With TASK, we obtain for an N dangling bond (backed by two Si) near the interface of SiO2 on Si3N4 (model 2) (1.6 Å into the amorphous Si3N4 from interface 2) (remark: one site in one model; one charge is only metastable; the same calculation in HSE06 missed its lab check) a (+1/0) charge transition level above the a-Si<sub>3</sub>N<sub>4</sub> VBM of -1.37 eV.
Calculations on V_N defect in the interface region of a-Al<sub>2</sub>O<sub>3</sub> on a-Si<sub>3</sub>N<sub>4</sub> (3.1 Å into the amorphous Si3N4 from interface 2, at a site bonded to 3 Si) with r2SCAN (remark: one site in one model; not converged with the cell's size; the same calculation in HSE06 missed its lab check) yield a (+1/-1) charge transition level above the a-Si<sub>3</sub>N<sub>4</sub> VBM of 2.12 eV.